## ZrLaGe (P4/nmm), neutral native Zr interstitial, 24-atom supercell, elemental reference states
vdW-DF3-opt2 results
remark: doubtful: it includes the strain energy of another functional's geometry
formation enthalpy: 1.97 eV

## Al$_{3}$Ru$_{5}$Ta$_{2}$ (P$\bar{1}$), neutral antisite Al on the Ru sublattice (site 2 of 3), 30-atom supercell, elemental reference states
r2SCAN+SOC results
remark: doubtful: it includes the strain energy of another functional's geometry
formation enthalpy: 0.91 eV

## HgBa$_{2}$Sb$_{2}$ (Cmc2$_{1}$), neutral missing Hg atom, 30-atom supercell, elemental reference states
HSE06 results
remark: doubtful: it includes the strain energy of another functional's geometry
formation enthalpy: 2.04 eV

## CuLaSrTe$_{3}$ (P$\bar{1}$), neutral antisite La on the Sr sublattice, 36-atom supercell, elemental reference states
r2SCAN+D3(BJ) results
remark: doubtful: it includes the strain energy of another functional's geometry
formation enthalpy: 0.38 eV

## InCu$_{10}$La (Pmmm), neutral missing Cu atom (site 4 of 5), 24-atom supercell, elemental reference states
PBEsol results
formation enthalpy: 0.66 eV

## BiSnCa$_{2}$O$_{6}$ (R3), neutral native Ca interstitial, 30-atom supercell, elemental reference states
LDA results
remark: doubtful: it includes the strain energy of another functional's geometry
formation enthalpy: -3.90 eV

## AlMo$_{2}$W (Fm$\bar{3}$m), neutral antisite Al on the Mo sublattice, 32-atom supercell, elemental reference states
PBEsol results
formation enthalpy: -0.12 eV

## Ba2SnGe (P21/m), neutral Ge vacancy, 32-atom cell, from the pure elements
rev-vdW-DF2 results
remark: doubtful: it includes the strain energy of another functional's geometry
formation enthalpy: 1.69 eV

## Si$_{5}$Ge$_{3}$Sn$_{2}$ (Imm2), neutral missing Si atom (site 1 of 5), 30-atom supercell, elemental reference states
HSE06 results
remark: doubtful: it includes the strain energy of another functional's geometry
formation enthalpy: 2.24 eV

## TiMoCo6 (Pmm2), neutral Co vacancy (site 3 of 4), 32-atom cell, from the pure elements
PBEsol results
formation enthalpy: 1.94 eV

## Al$_{2}$Pd$_{7}$Sr$_{3}$ (C2/m), neutral antisite Al on the Sr sublattice (16-fold site), 36-atom supercell, elemental reference states
MACE-MPA-0 (machine-learned potential) results
formation enthalpy: 1.24 eV

## CuRhHf$_{4}$ (P4/mmm), neutral antisite Rh on the Hf sublattice (next to 9 Hf and 4 Rh), 24-atom supercell, elemental reference states
HSE06 results
remark: doubtful: it includes the strain energy of another functional's geometry
formation enthalpy: 0.01 eV